DFT results

Q: What does r2SCAN ΔSCF give for the Ca_Hf defect in monoclinic HfO2 (P21/c) (charge -2, atom: O with 2 Hf at 1.96 to 2.04 Å and 1 Ca at 2.21 Å, 2.2 Å from the defect) (remark: such values missed their lab check)?
A: The O 1s BE shift referenced to the same crystallographic site in the pristine host is -1.04 eV, the O 1s BE shift referenced to the mean over O sites in the pristine host is -1.29 eV, the initial-state component of the oxygen 1s XPS chemical shift, referenced to the same crystallographic site in the defect-free host is -1.06 eV and the final-state contribution to the O 1s core-level shift relative to the same site in the perfect crystal is 0.02 eV.

Task: estimate the LAK result for B2CRh2Y (I4/mmm) (r2SCAN lattice parameters and atomic positions).
Answer: ballistic conductance per unit area across the (001) plane 0.499 ×10¹⁵ S/m², ballistic conductance per unit area across the (100) plane 0.554 ×10¹⁵ S/m², ballistic conductance per unit area across the (110) plane 0.576 ×10¹⁵ S/m², ballistic conductance per unit area across the (101) plane 0.544 ×10¹⁵ S/m² and ballistic conductance per unit area across the (111) plane 0.567 ×10¹⁵ S/m²

Q: What does r2SCAN + T-matrix and Boltzmann transport give for the O vacancy in corundum (Al2O3) (+2 charge state, 1 × 10²⁰ defects per cm³, excluding scattering by free carriers, isotropic average) (remark: this method missed its lab check on dopants that give free carriers; the defect's scattering is probably a little low; a lower structure may have been missed; this charge state may not be the stable one)?
A: The lattice contribution to the thermal conductivity at 200 K is 56.4 W/m-K, the lattice contribution to the thermal conductivity at 400 K is 23.7 W/m-K and the lattice contribution to the thermal conductivity at 600 K is 15.7 W/m-K.

Q: What does RPBE give for the P_Cu defect in fcc Cu (remark: the same calculation in PBEsol missed its lab check)?
A: The relaxation volume ΔV_rel is 0.8 Å³, the biaxial strain coefficient of the formation energy, (111) plane, tensile strain positive is -9 meV/% and the slope of defect formation energy vs. axial tensile strain, uniaxial stress in the [100] direction is -1 meV/%.

Q: What does r²SCAN give for platinum diffusing interstitially in GaInO4Zn (P2/m) (with its cations ordered, path: the lowest for long-range travel along one line, charge +2) (remark: a rival form or path lies close; not checked against measurements)?
A: The migration barrier at a hydrostatic volumetric strain of -1.5% is 2.234 eV, the migration barrier at a hydrostatic volumetric strain of +1.5% is 2.173 eV, the diffusion barrier at -2% equibiaxial strain in the (001) plane is 2.125 eV, the diffusion barrier at +2% equibiaxial strain in the (001) plane is 2.315 eV, the hopping barrier at ε = -1% under uniaxial stress σ ∥ [100] is 2.228 eV and the hopping barrier at ε = +1% under uniaxial stress σ ∥ [100] is 2.181 eV.

Q: What does transition-state theory on HSE06-D3(BJ)//r2SCAN+rVV10 give for the reaction CH3* + H* → CH4(g) (recombinative desorption) at two top atoms that surface each other across a trough (Ga-CH3 and N-H) on otherwise bare GaN(10-10) (1.32 nm² slab cell) (remark: r2SCAN+rVV10 missed its lab check on barriers)?
A: The log₁₀ of the first-order rate constant for barrier crossing at 700 °C, in s⁻¹ is 5.5, the log₁₀ of the first-order rate constant for barrier crossing at 900 °C, in s⁻¹ is 6.8 and the log₁₀ of the first-order rate constant for barrier crossing at 1100 °C, in s⁻¹ is 7.7.

Q: What does r2SCAN ΔSCF on r2SCAN+rVV10 geometries give for an I atom (bonded to Si of the surface) of reacted SiH2I2 (split into ClH2ISi (with Cl from the slab, with no bond to the surface) and I (on Si)) on Si(100)-(2×1), with one Cl on each dimer atom (coverage 0.85 per nm²) (remark: its lab check passed, but had no case like this; other products may be lower)?
A: The I 3d5/2 BE (vs. E_vac of the adsorbate-free surface, one-point calibration to experiment) is 625.00 eV.

Task: estimate the rev-vdW-DF2 result for In-doped stepped Rh(211) (one dopant atom on the Rh site 4.5 Å below the surface).
Answer: In z-coordinate relative to the top atoms of the clean slab (positive towards vacuum) -4.52 angstrom, In offset from the lattice site 0.03 angstrom, nearest-neighbor In–Rh distance 2.73 angstrom, Bader charge on In 0.72 e and Δr_max (host atoms) 0.09 angstrom